Q: What does revTPSS give for GaHgCa$_2$ (Pmc2$_1$, No. 26)?
A: The total magnetic moment per atom is 0.00 Bohr magnetons per atom.

Task: estimate the r²SCANh result for Al$_8$CuBi$_{22}$YO$_{48}$ (Pm, No. 6).
Answer: total magnetic moment per atom 0.00 Bohr magnetons per atom

Task: estimate the r²SCAN+rVV10 result for La2IrAs2 (P63/mmc) (remark: the magnetic order is undecided).
Answer: total magnetic moment per atom 0.05 Bohr magnetons per atom

Q: What does r²SCAN+rVV10 give for LaNaTe$_2$ (R$\bar{3}$m, No. 166)?
A: The total magnetic moment per atom is 0.00 Bohr magnetons per atom.

Task: estimate the r2SCAN result for Mo$_2$HfMnZn$_2$Ba$_6$O$_{18}$ (I4/mmm, No. 139).
Answer: total magnetic moment per atom 0.00 Bohr magnetons per atom

Task: estimate the r2SCAN result for PbBaSe$_2$ (C2/c, No. 15).
Answer: total magnetic moment per atom 0.00 Bohr magnetons per atom

Q: What does r2SCAN give for LiSr2Zn2GaN4 (P21/m)?
A: The total magnetic moment per atom is 0.00 Bohr magnetons per atom.

Task: estimate the r2SCAN result for Ga$_4$PtCsGe$_2$ (P4/mmm, No. 123).
Answer: total magnetic moment per atom 0.00 Bohr magnetons per atom

Q: What does PBEsol give for Cu$_{24}$AsSe$_6$S$_5$ (P1, No. 1)?
A: The total magnetic moment per atom is 0.00 Bohr magnetons per atom.

Task: estimate the r²SCAN+rVV10 result for antifluorite Na$_2$Te.
Answer: total magnetic moment per atom 0.00 Bohr magnetons per atom

Q: What does r2SCAN give for TiBaO$_3$ (Cmcm, No. 63)?
A: The total magnetic moment per atom is 0.00 Bohr magnetons per atom.

Task: estimate the r2SCAN result for MnCuS$_2$ (Cm, No. 8).
Answer: total magnetic moment per atom 0.00 Bohr magnetons per atom

Q: What does r²SCAN+rVV10 give for ThPS (P4/nmm, No. 129)?
A: The total magnetic moment per atom is 0.00 Bohr magnetons per atom.

Q: What does r²SCAN+rVV10 give for zinc-blende CdTe (F-43m)?
A: The total magnetic moment per atom is 0.00 Bohr magnetons per atom.

Task: estimate the r2SCAN result for Pr$_2$Te$_3$O$_{12}$ (P$\bar{3}$m1, No. 164) (remark: 4f moments left out).
Answer: total magnetic moment per atom 0.00 Bohr magnetons per atom

Task: estimate the HSEsol result for Rb2UBr6 (P21/c) (remark: the magnetic order is undecided).
Answer: total magnetic moment per atom 0.22 Bohr magnetons per atom

Task: estimate the r2SCAN result for Mo$_2$ZnO$_7$ (P2$_1$/c, No. 14).
Answer: total magnetic moment per atom 0.00 Bohr magnetons per atom

Q: What does r2SCAN give for Al$_3$YC$_3$ (Pnma, No. 62)?
A: The total magnetic moment per atom is 0.00 Bohr magnetons per atom.

Q: What does r2SCAN give for Ni$_3$Tm$_2$Si$_5$ (Ibam, No. 72) (remark: 4f moments left out)?
A: The total magnetic moment per atom is 0.00 Bohr magnetons per atom.

Q: What does r²SCAN+U give for MnNi$_4$Mg$_3$O$_8$ (I4/mmm, No. 139) (remark: the magnetic order is undecided)?
A: The total magnetic moment per atom is 0.31 Bohr magnetons per atom.

Task: estimate the r²SCANh result for Nb$_{11}$PdSr$_8$Tl$_4$O$_{39}$F (P4, No. 75).
Answer: total magnetic moment per atom 0.00 Bohr magnetons per atom

Task: estimate the r2SCAN result for ScAgAl3 (Cmmm).
Answer: total magnetic moment per atom 0.00 Bohr magnetons per atom

Task: estimate the r²SCAN+rVV10 result for LaThC2 (R-3m).
Answer: total magnetic moment per atom 0.00 Bohr magnetons per atom

Q: What does r2SCAN give for ScCuSn (F-43m)?
A: The total magnetic moment per atom is 0.00 Bohr magnetons per atom.